{"compound": "tetragonal La3LuLi4O4", "space_group": "I4mm, No. 107", "system": "on the lattice of La3LuAg4O4", "method": "r2SCAN+D3(BJ)", "density of states within about 0.4 eV of the Fermi energy [states/eV per atom]": 0.414}
{"compound": "tetragonal NbTiGe", "space_group": "I4/mmm, No. 139", "method": "OFR2", "density of states within about 0.4 eV of the Fermi energy [states/eV per atom]": 0.650}
{"compound": "Ti3AlCN", "space_group": "P-3m1", "method": "HISS", "density of states within about 0.4 eV of the Fermi energy [states/eV per atom]": 0.326}
{"compound": "orthorhombic CoO", "space_group": "Cmc21, No. 36", "method": "DFT (LDA)", "density of states within about 0.4 eV of the Fermi energy [states/eV per atom]": 1.063, "highest spin magnetic moment among all atomic sites [μB]": 1.709, "observed": "CoO (rock salt, Fm-3m): ordered moment = 3.7 μB (for Co)"}
{"compound": "orthorhombic W2TiMoTe8", "space_group": "Pmm2, No. 25", "method": "r2SCAN+rVV10", "density of states within about 0.4 eV of the Fermi energy [states/eV per atom]": 0.408}
{"compound": "orthorhombic Mg2LaYSc2Pt4", "space_group": "C222, No. 21", "method": "DFT-r2SCAN", "density of states within about 0.4 eV of the Fermi energy [states/eV per atom]": 0.665, "ω_max(Γ) of the simulation cell [cm^-1]": 342.8, "energy of mixing ΔE_mix (reference states: MgLaScPt2 and MgYScPt2, both in space group I-4m2) [meV atom⁻¹]": 0.097}
{"compound": "C14 Be2W", "method": "PBEsol+SOC", "density of states within about 0.4 eV of the Fermi energy [states/eV per atom]": 0.234}
{"compound": "orthorhombic V6Mo3TiCr2", "space_group": "Immm, No. 71", "method": "DFT (LDA)", "density of states within about 0.4 eV of the Fermi energy [states/eV per atom]": 1.173}
{"compound": "CuCN2", "space_group": "Cmcm", "system": "on the lattice of NiCN2", "method": "DFT (LDA)", "density of states within about 0.4 eV of the Fermi energy [states/eV per atom]": 0.538}
{"compound": "monoclinic Ba4ZnCd", "space_group": "P2/m, No. 10", "method": "r2SCAN+D3(BJ)", "density of states within about 0.4 eV of the Fermi energy [states/eV per atom]": 0.934}
{"compound": "In5N2PSb2", "space_group": "Cm", "method": "HSE03", "density of states within about 0.4 eV of the Fermi energy [states/eV per atom]": 0.081}
{"compound": "rhombohedral Ge4As7N", "space_group": "R3, No. 146", "system": "on the lattice of Si4As7N", "method": "r2SCAN+rVV10", "density of states within about 0.4 eV of the Fermi energy [states/eV per atom]": 0.222}
{"compound": "TaNb2Pt3Al6", "space_group": "Cmmm", "method": "DFT-PBEsol", "density of states within about 0.4 eV of the Fermi energy [states/eV per atom]": 0.451, "ω_max(Γ) of the simulation cell [cm^-1]": 343.4}
{"compound": "Sc2Co5NiB4", "space_group": "Cmmm", "method": "r2SCAN+rVV10", "density of states within about 0.4 eV of the Fermi energy [states/eV per atom]": 0.477}
{"compound": "orthorhombic Ti6W3NiPd2", "space_group": "Immm, No. 71", "method": "DFT-PBEsol", "density of states within about 0.4 eV of the Fermi energy [states/eV per atom]": 0.618, "polycrystalline shear modulus in the Voigt-Reuss-Hill approximation [GPa]": 84.25, "E_Hill [GPa]": 220.8, "ω_max(Γ) of the simulation cell [cm^-1]": 304.8, "energy of mixing ΔE_mix (reference states: Ti2WNi and Ti2WPd, both in space group Fm-3m) [meV atom⁻¹]": 1.426, "Hill-averaged Poisson ratio": 0.310}
{"compound": "trigonal PdCuIn2", "space_group": "P-3m1, No. 164", "method": "r2SCAN+D3(BJ)+SOC", "density of states within about 0.4 eV of the Fermi energy [states/eV per atom]": 0.400}